r²SCAN run on Ta3WMo2(100) slab (Cmmm), 6.9 Å film finished: work function = 4.82 eV
optB86b-vdW run on In7AsSb6 (I-4m2), neutral interstitial antimony, 28-atom cell, from the pure elements (remark: doubtful: it includes the strain energy of another functional's geometry) finished: defect formation enthalpy ΔHf = 1.90 eV
TPSSh run on ilmenite magnesium titanate, tin atom occupying a titanium lattice site, 1 in 8 finished: calculated widest gap in the density of states around EF = 4.720 eV, calculated HOMO-LUMO energy gap ΔEHL = 4.720 eV [measured: undoped MgTiO3 (R-3): band gap 3.7 eV (298 K)]
r²SCAN run on SrRh2Ga2 (I4/mmm), neutral interstitial nitrogen, 25-atom cell, from the pure elements finished: defect formation enthalpy ΔHf = 0.45 eV